- Pt2Si (I4/mmm, tetragonal), Pt monovacancy: RPBE + transition-state theory with r²SCAN vibrations (remark: the same calculation in r2SCAN missed its lab check on diffusion in compounds) log10(D_defect,c / cm² s⁻¹) at 300 °C -14.9
- Rh2Si (Pnma, orthorhombic), Si_Rh–V_Rh defect complex: RPBE + transition-state theory with r²SCAN vibrations (remark: the same calculation in r2SCAN missed its lab check on diffusion in compounds) log10(D_defect,a / cm² s⁻¹) at 300 °C -11.9
- Ni2Si (Pnma), Ni vacancy: RPBE + transition-state theory with r²SCAN vibrations (remark: the same calculation in r2SCAN missed its lab check on diffusion in compounds) log10(D_defect,a / cm² s⁻¹) at 300 °C -12.2
- LuSi (Cmcm, orthorhombic), Lu_Si–V_Si defect complex: RPBE + transition-state theory with r²SCAN vibrations (remark: the same calculation in r2SCAN missed its lab check on diffusion in compounds) log10(D_defect,a / cm² s⁻¹) at 300 °C -28.1